| crystal | space group | case | theory | remark | result |
|---|---|---|---|---|---|
| nickel monoaluminide (NiAl) | Pm-3m, no. 221 | manganese–oxygen pair, where manganese replaces aluminum and oxygen is displaced from the center of a vacant nickel site,, CsCl type structure, 108-site supercell, 4.52 Å apart, on lattice sites 4.75 Å apart, sharing no host neighbours, O beside 4 Al and 1 Ni | r2SCAN meta-GGA | - | shortest O-Al distance 1.97 Å; displacement of O off the lattice site 1.17 Å |
| O at the Σ5(001) twist GB in fcc Al | - | interstitial, 1.25 solute atoms per nm² | r2SCAN meta-GGA | the solute changed the boundary's structure | shortest O-Al distance 1.88 Å; expansion normal to the boundary, relative to the clean one 0.04 Å |